Q: What does DFT (r2SCAN) give for a gold-on-nickel substitution in AlNi (space group Pm-3m) (remark: not checked against measurements)?
A: The Au impurity formation energy, referenced to bulk Au and bulk Ni is 1.17 eV.